We ran MACE-MPA-0 (machine-learned potential) on rhombohedral Cd₂YPO₆ [R-3] and found that its volume is 12 Å³/atom.